crystal, symmetry, case, functional, remark, result
monoclinic F4 Nb1 O1 Tl1, C2, -, r2SCAN, -, calculated band gap Eg 4.3 eV
atokite (Pd3Sn), -, "Ti substitutional on Sn, sublattice concentration 1/8", SCAN, -, calculated energy gap between occupied and unoccupied states 0.000 eV
cubic Ag4 La1 Sn1, F-43m, "neutral vacant Sn site, simulation box of 24 atoms", HSE06, -, mean density of states in a window of roughly ±0.4 eV centred on EF 0.137 states/eV per atom
tetragonal Al5 Co2 Ir1 Ni2, P4mm, -, PBEsol, -, mean density of states in a window of roughly ±0.2 eV centred on EF 0.429 states/eV per atom; spin polarisation near the Fermi level 15.50 %; highest spin moment of any atom 0.537 μB
orthorhombic Cd1 S3 Zn2, Imm2, "In substitutional on Cd, sublattice concentration 1/5", r2SCAN, -, a 3.900 Å; unit-cell parameter b 11.86 Å; c lattice constant 5.599 Å; avg. dopant–NN distance (4 neighbors) 2.627 Å; lattice volume change on a per-atom basis 1.222 %
Sr2Bi2O2S3, C2/m, "(010) surface, 7.9 Å film", SCAN+rVV10, -, calculated band gap Eg 2.2 eV
tetragonal Al1 Cu2 In1 Te4, I-4, "Ge substitutional on In, sublattice concentration 1/5", LDA, doubtful: it includes the strain energy of another functional's geometry, substitutional energy 1.1 eV
chalcopyrite-type CuPN2, -, "Pt substitutional on Cu, sublattice concentration 1/8", PBE0, -, calculated energy gap between occupied and unoccupied states 2.294 eV; total magnetization of the cell 1 μB; highest spin moment of any atom 0.579 μB